DFT results

r2SCAN meta-GGA gives U3Ir3In3H2 (P-62m) a ΔH_f of -0.50 eV per atom.
GGA-PBE predicts that YbCuBi (P63mc) has a ΔH_f of -0.45 eV per atom.